DFT results

cubic BaNbO3, (100) facet | r²SCAN | E_vac − EF: 1.83 eV
tetragonal SmRu2Si2 (#139), (001) facet | r²SCAN | E_vac − EF: 2.29 eV
AlB2-type zirconium boride, (11-20) facet | r²SCAN | E_vac − EF: 4.02 eV [lab value: ZrB2 (P6/mmm): work function = 3.6 eV (thermionic emission)]
orthorhombic La3BC2O (#63), (010) facet | r²SCAN | E_vac − EF: 2.00 eV
monoclinic VRu2Ir2 (#15), (010) facet | r²SCAN | E_vac − EF: 4.82 eV
cubic FeRh2Zn (#225), (210) facet | r²SCAN | E_vac − EF: 4.33 eV
Ni2Pd2Pt5 (I4/mmm), (001) surface | r²SCAN | E_vac − EF: 5.03 eV
monoclinic Co2SiP (#12), (31-1) facet, without spin polarization | r²SCAN | E_vac − EF: 4.81 eV
orthorhombic ZrMnGe (#62), (210) facet | r²SCAN | E_vac − EF: 4.31 eV
cubic Co2FeGa (#225), (210) facet | r²SCAN | E_vac − EF: 4.28 eV
monoclinic AcCuAs2 (#11), (112) facet | r2SCAN+rVV10 | E_vac − EF: 3.67 eV
cubic Lu5Se6S2 (#212), (110) facet | r²SCAN | E_vac − EF: 5.44 eV